Calculations on a single O atom inserted into amorphous Ta50C25N25 (mean of the supercells, without zero-point correction) with RPBE on rescaled r2SCAN geometries (remark: not checked against measurements; a saddle's energy may be too low, if the glass itself settled; for H in metallic glasses such barriers are mostly above the measured ones; a learned potential made the glass) yield a permeation activation energy EP per atom relative to O2 gas in its triplet state of -0.98 eV. Calculations on Cl migration by the interstitial mechanism in CuAl2 in I4/mcm (in the slowest direction, within the (001) plane) with PBEsol + harmonic transition-state theory on rescaled r2SCAN geometries and vibrations (remark: not checked against measurements; most of the impurity would be trapped at vacancies, so a measured diffusivity would be lower) yield a log10 diffusivity (m²/s, T = 100 °C) of -27.9, a log10 diffusivity (m²/s, T = 400 °C) of -18.1, a log10 diffusivity (m²/s, T = 800 °C) of -13.6, an activation energy for diffusion from the Arrhenius slope at 400 °C of 1.62 eV and a log₁₀[D₀/(m² s⁻¹)] at 400 °C of -6.0. Calculations on the reaction SiMe3(NEt2) → SiMe3* + NEt2* (SiMe3(NEt2) = (diethylamino)trimethylsilane) on OH-terminated amorphous Al2O3 (7.2 OH nm⁻²) (slab cell with a surface area of 1.11 nm²) with optB88-vdW//r2SCAN+rVV10 (remark: not checked against measurements; one patch of a glass that a learned potential made; the slab has a lower form) yield a reaction energy from the separated reactants to the adsorbed products, with the surface annealed of -1.09 eV. Calculations on the reaction CH3CHOH* → CH3CHO* + H* on Ir(111) with harmonic transition-state theory on RPBE//rev-vdW-DF2 yield a log10 of the forward rate constant in s⁻¹ at 200 °C of 6.7, a log10 of the forward rate constant in s⁻¹ at 300 °C of 7.8, a log10 of the forward rate constant in s⁻¹ at 400 °C of 8.6 and a lg(k_rev/s⁻¹) at 300 °C, site-normalised, unit coverages of 7.6. Calculations on the reaction Mo(cyclo[CCHCHCHCH])(CH2CHCH2)(CO)2* → Mo(CH2CHCH2)(CO)2* + cyclo[CCHCHCHCH]* on Mo(111) with optB88-vdW//rev-vdW-DF2 (remark: this method puts whole depositions too far uphill) yield a ΔE of reaction with adsorbates at infinite separation of -0.85 eV. With r2SCAN+rVV10, we obtain for ZrO2 in the polar orthorhombic Pca2_1 structure with Y replacing 6.25% and Ce replacing 3.12% of the cations, charge-balanced by vacancies on 1.56% of the O sites (σ = 0, single SQS configuration, Zr29Y2CeO63) an effective coordination number of O of 3.4 and a mean O bond length of 2.152 Å. Calculations on a Ga atom (bonded to 4 O; 3.71 Å from the defect) at an O vacancy holding two H (charge +2; as one H on metal and a hydroxyl; the missing O was bonded to 3 In and 1 Ga; nearest metals In at 2.1 Å, In at 2.2 Å, Ga at 2.3 Å, In at 2.4 Å and Ga at 3.4 Å) in amorphous InGaZnO4 with HSE06 on r2SCAN geometries (remark: such values missed their lab check; a learned potential made the glass) yield a ⁷¹Ga QCC (C_Q) of -19.8 MHz. With HSE06-D3//r2SCAN+rVV10, we obtain for AlMe3/Si(100)-(2×1):F with one F on each dimer atom (intact molecule, surface coverage 0.85 nm^-2) (remark: not checked against measurements; at best metastable, as a reacted form is lower in r2SCAN+rVV10) an adsorption energy relative to ½ Al2Me6 of -0.08 eV.